Simulation summary

band alignment in G0W0 (on r²SCAN's bands) run on Cs2HfSBr4 [P4/mmm, No. 123], (100)-oriented surface, against: water finished: margin for making hydrogen at pH 7 by G0W0 = 2.46 eV, margin for making oxygen at pH 7 by G0W0 = 0.58 eV, limiting margin for splitting neutral water by G0W0 at the most stable face = 0.58 eV
band alignment in G0W0 (on r²SCAN's bands) run on LiLa3GeS7 [P63, No. 173], (10-10)-oriented surface, against: water (remark: about 1.0 eV more on a face of like energy) finished: margin for making hydrogen at pH 7 by G0W0 = 0.55 eV
band alignment in G0W0 (on r²SCAN's bands) run on ZnHfN2 [P3m1, No. 156], (11-20)-oriented surface, atoms: as cut, against: water finished: margin for making hydrogen at pH 7 by G0W0 = 1.95 eV, margin for making oxygen at pH 7 by G0W0 = 0.21 eV, limiting margin for splitting neutral water by G0W0 = 0.21 eV